Relaxed structures from a DFT study of Nb on Hf's site next to a vacancy of O in HfO2 (P21/c); on the O site with 3 Hf at a mean 2.08 Å

They can include metastable forms, forms that only their symmetry keeps from distorting, and reference structures, such as a clean host or a free molecule. Many lattices were held, and may come from another functional. Learned potentials proposed many of the starting structures, and made any amorphous part.

A supercell with the defect (47 Hf, 1 Nb and 95 O atoms, charge -3), relaxed in HSE06:
143
Lattice="-4.2489 10.3633 -5.2169 4.2489 10.3633 5.2169 11.0918 -5.1816 -5.2374" pbc="T T T"
Nb 7.894 5.562 -8.346
O 5.968 6.571 -7.972
O 6.67 3.816 -7.757
O 6.654 9.055 -7.75
O 8.488 0.882 -7.058
O 3.354 6.045 -7.02
O 8.481 11.246 -7.039
Hf 5.201 5.018 -6.762
Hf 5.1 10.124 -6.753
Hf 7.377 7.391 -6.435
Hf 7.31 2.375 -6.321
Hf 2.2 7.541 -6.304
O 9.063 8.62 -6.058
O 8.971 -1.663 -6.041
O 9.05 3.437 -6.038
O 3.933 3.475 -6.017
O -1.19 8.629 -6.035
O 3.883 8.653 -6.025
O 10.724 -3.804 -5.495
O 10.851 1.253 -5.35
O 10.876 6.443 -5.35
O 5.728 11.665 -5.359
O 5.744 1.251 -5.348
O 0.626 6.429 -5.337
O 5.682 6.466 -5.28
O 0.619 11.61 -5.338
O 10.849 11.59 -5.346
O 6.235 3.893 -5.095
O 1.101 9.112 -5.107
O 6.144 9.189 -5.09
O 8.093 6.854 -4.483
O 8.055 1.704 -4.439
O 2.918 6.917 -4.404
O -2.222 12.075 -4.42
O 2.938 12.081 -4.429
O 8.058 12.083 -4.443
Hf 9.788 -2.387 -4.174
Hf 9.77 2.811 -4.152
Hf 4.678 7.996 -4.155
Hf 9.757 7.987 -4.179
Hf 9.797 13.227 -4.176
Hf 4.656 2.82 -4.149
Hf -0.463 8.007 -4.124
Hf -0.541 13.135 -4.113
Hf 4.652 13.178 -4.148
Hf 6.879 5.409 -3.75
Hf 6.883 0.212 -3.697
Hf 11.972 0.21 -3.705
Hf 1.76 5.407 -3.689
Hf 11.99 5.397 -3.707
Hf 1.769 10.569 -3.691
Hf 6.873 10.596 -3.727
Hf 11.983 10.589 -3.716
Hf 6.903 15.766 -3.683
O 8.574 -0.881 -3.412
O 3.469 4.31 -3.402
O 8.579 4.292 -3.421
O -1.573 9.487 -3.392
O 3.486 9.501 -3.408
O 8.58 9.483 -3.432
O 3.461 14.669 -3.412
O 8.582 14.662 -3.406
O 10.409 6.517 -2.752
O 5.309 1.331 -2.733
O 10.421 1.345 -2.741
O 0.189 6.515 -2.72
O 5.308 6.515 -2.713
O 0.248 11.695 -2.722
O 5.319 11.702 -2.748
O 10.419 11.698 -2.742
O 5.297 16.876 -2.737
O 5.78 -1.344 -2.504
O 0.661 3.834 -2.502
O 5.777 3.847 -2.493
O 10.88 3.858 -2.498
O 0.732 9.02 -2.493
O 5.797 9.023 -2.498
O 10.889 9.034 -2.515
O 0.66 14.211 -2.479
O 5.773 14.211 -2.5
O 7.626 6.073 -1.853
O 2.51 0.863 -1.832
O 7.618 0.882 -1.818
O 2.494 6.048 -1.797
O 12.71 6.063 -1.84
O 2.535 11.248 -1.809
O 7.62 11.237 -1.821
O 2.491 16.407 -1.81
Hf -0.917 10.173 -1.559
Hf 4.216 -0.223 -1.532
Hf 4.209 4.946 -1.514
Hf -0.893 4.96 -1.528
Hf 9.325 4.971 -1.543
Hf 4.236 10.149 -1.542
Hf 9.333 10.149 -1.549
Hf -0.902 15.32 -1.517
Hf 4.209 15.338 -1.534
Hf 1.298 2.326 -1.064
Hf 6.426 2.372 -1.083
Hf 11.551 2.384 -1.093
Hf 6.435 7.544 -1.099
Hf 1.321 7.569 -1.072
Hf 11.549 7.557 -1.105
Hf 1.332 12.733 -1.084
Hf 6.479 12.762 -1.096
Hf 1.3 17.962 -1.07
O 3.034 3.443 -0.799
O 8.134 3.486 -0.802
O 13.197 3.523 -0.808
O 3.055 8.648 -0.801
O 8.15 8.644 -0.818
O 3.053 13.825 -0.805
O 4.871 6.431 -0.112
O 9.967 6.446 -0.141
O 4.9 11.626 -0.142
O 0.176 19.403 -0.011
O 0.247 3.948 0.095
O 5.331 3.914 0.124
O 10.448 3.944 0.113
O 5.359 9.106 0.093
O 10.448 9.112 0.1
O 0.263 14.281 0.127
O 5.362 14.292 0.111
O 0.266 9.077 0.165
O 2.072 6.908 0.807
O 7.181 6.886 0.785
O 12.26 6.919 0.77
O 2.091 12.071 0.795
O 7.198 12.085 0.784
O 2.067 17.272 0.801
Hf 3.785 7.998 1.082
Hf 8.902 7.981 1.065
Hf 3.801 13.171 1.075
Hf 5.988 5.39 1.535
Hf 6.016 10.577 1.501
O 2.62 4.345 1.793
O 2.614 9.489 1.817
O 7.734 9.488 1.787
O 2.614 14.672 1.797
O 4.465 11.682 2.444
O 4.437 6.533 2.498
O 4.945 9.04 2.674
Hf 3.375 10.161 3.716
